First-principles data

antipolar orthorhombic (Pbca) ZrO2, clamped to the polar phase's (001) plane at -2% biaxial strain, in its own lowest orientation by r²SCAN+rVV10 → mean Bader net atomic charge on zirconium 2.69 e, mean Bader net atomic charge on oxygen -1.34 e